First-principles data

SevenNet-l3i5 (machine-learned potential) gives IrZn$_{7}$ [Fm$\bar{3}$m] a heat of formation of -0.12 eV/atom.
DFT (r2SCAN) gives Zn2GeTe4 [I-42m] a heat of formation of -0.33 eV/atom.
DFT-PBEsol gives ordered ZrIn$_{0.5}$Al$_{0.375}$Ga$_{0.125}$ [I4/mmm] a heat of formation of -0.45 eV/atom.
DFT-PBEsol predicts that K2ZrPoO6 [Fm-3m] has a heat of formation of -1.97 eV/atom.
r²SCAN-L gives MgSn$_{2}$P$_{2}$ [Cmc2$_{1}$] (remark: doubtful: it includes the strain energy of another functional's geometry) a heat of formation of -0.20 eV/atom.
r²SCAN+SOC predicts that BaPdSn$_{2}$ [Cmcm] (remark: doubtful: it includes the strain energy of another functional's geometry) has a heat of formation of -0.75 eV/atom.
mBEEF predicts that Cd2Hg2STe3 [R3m] (remark: doubtful: it includes the strain energy of another functional's geometry) has a heat of formation of -0.37 eV/atom.
DFT (r2SCAN) predicts that Ru$_{3}$Al$_{5}$ [C2/m] has a heat of formation of -0.62 eV/atom.
DFT (r2SCAN) gives Hf$_{2}$NiRh [P4/mmm] a heat of formation of -0.66 eV/atom.
r²SCAN+rVV10 predicts that Y$_{6}$CuAuAl$_{4}$ [I4/mmm] has a heat of formation of -0.49 eV/atom.
rev-vdW-DF2 predicts that WHfS$_{2}$Se$_{2}$ [P3m1] has a heat of formation of -0.97 eV/atom.
OFR2 predicts that ZrAgGe [I4/mmm] (remark: doubtful: it includes the strain energy of another functional's geometry) has a heat of formation of -0.52 eV/atom.
vdW-DF2 gives Pt$_{5}$Ni [P4/mmm] (FM state) (remark: doubtful: it includes the strain energy of another functional's geometry) a heat of formation of 0.19 eV/atom.
hybrid DFT (HSE06) gives Sr$_{2}$Pt$_{6}$Sn [C2/m] a heat of formation of -0.74 eV/atom.
DFT (r2SCAN) predicts that Zr6C3N [C2] has a heat of formation of -1.08 eV/atom.
SOGGA predicts that Ag₄NdLa₂Mg₄ [Immm, orthorhombic] (remark: doubtful: it includes the strain energy of another functional's geometry) has a heat of formation of -0.18 eV/atom.
DFT-PBEsol predicts that ordered CsPt$_{2}$Se$_{0.5}$S$_{2.5}$ [Cm] has a heat of formation of -0.72 eV/atom.
hybrid DFT (HSE06) predicts that ZrSn [Cmcm] has a heat of formation of -0.53 eV/atom.
DFT-PBEsol predicts that Ca$_{2}$RuPdZn [Imm2] has a heat of formation of -0.25 eV/atom.
DFT-PBEsol predicts that Zr$_{2}$Cr$_{2}$CN$_{3}$ [Imm2] (FM state) has a heat of formation of -0.87 eV/atom.
optPBE-vdW predicts that FeCo$_{2}$PdNi$_{4}$ [P$\bar{4}$m2] (remark: doubtful: it includes the strain energy of another functional's geometry) has a heat of formation of 0.02 eV/atom.
LAK predicts that Y₂Ba₂O₄IBr [P4mm, tetragonal] (remark: doubtful: it includes the strain energy of another functional's geometry) has a heat of formation of -3.09 eV/atom.
As measured, Ni2P (hexagonal, P-62m) has a formation enthalpy of -184.9 kJ/mol (298 K). SCAN gives dinickel phosphide [I4/mcm] (remark: doubtful: it includes the strain energy of another functional's geometry) a heat of formation of -0.27 eV/atom.
DFT (r2SCAN) gives Y$_{8}$C$_{2}$BiAs$_{3}$ [Amm2] a heat of formation of -0.98 eV/atom.